First-principles data

MGGAC predicts that CaMgAu₂ (space group No. 123) (+3.6% [100]/[001] shear strain) has an electronic DOS in a window of about ±0.2 eV centered on the Fermi energy of 0.371 states/eV per atom and a Fermi-surface average of vF of 8.619 10⁵ m/s.
r2SCAN+rVV10+SOC gives ZrWS₂Te₂ (space group No. 156) an electronic DOS in a window of about ±0.2 eV centered on the Fermi energy of 0.317 states/eV per atom.